First-principles data

oxygen vacancy with incorporated fluorine near the interface between amorphous SiO₂ and the amorphous InGaZnO₄ beneath it (a-InGaZnO₄ side of interface 1, d = 1.3 Å) was studied in r2SCAN (remark: one site in one model; a lower structure may be missing; not checked against measurements), where its passivation reaction energy (negative if exothermic) exchanging atoms with F2 molecules (Fermi level at mid-gap of amorphous InGaZnO4) equals -3.48 eV and its passivation reaction energy (negative if exothermic) from HF, releasing 1/2 H2 (Fermi level at mid-gap of amorphous InGaZnO4) equals -0.66 eV.